DFT results

MgHfZrZn(110) slab (space group #99), slab thickness = 4.4 Å / EV93 / E_vac − EF: 3.24 eV
Mn2Co4Ga2C, (101) film, about 8 Å thick (on the ordered crystal's own axes) / PBEsol / E_vac − EF: 4.94 eV